Computed values

crystal  case  functional  result
nitrogen atom bound to the bare nickel(111) surface  θ = 1.20 nm⁻²  rev-vdW-DF2  shortest bond from adsorbate N to surface Ni 1.75 Å
SiIOCH(CH2N(CH3)2)(CH3) on the Ni-terminated δ-Ni2Si(100) surface (b < a < c)  -  rev-vdW-DF2  shortest bond from adsorbate N to surface Ni 2.10 Å; shortest bond from adsorbate Si to surface Ni 2.18 Å; shortest bond from adsorbate Si to surface Si 2.91 Å; shortest bond from adsorbate I to surface Ni 2.67 Å; longest C-C bond length within the adsorbate 1.54 Å; longest C-N bond length within the adsorbate 1.50 Å